DFT results

formula, space group, case, theory, length of the most stretched Al–Al bond at 0% compressive strain [angstrom], length of the most stretched Al–Al bond at 0.8% compressive strain [angstrom], length of the most stretched Al–Al bond at 2% compressive strain [angstrom], length of the most stretched Al–Al bond at 4% compressive strain [angstrom], length of the most stretched Al–Al bond at 6% compressive strain [angstrom], length of the most stretched Al–Al bond at 8% compressive strain [angstrom]
Al, Fm-3m, "in compression along [100], other stresses relaxed", DFT (r2SCAN), 2.820, 2.828, 2.839, 2.860, 2.885, 2.914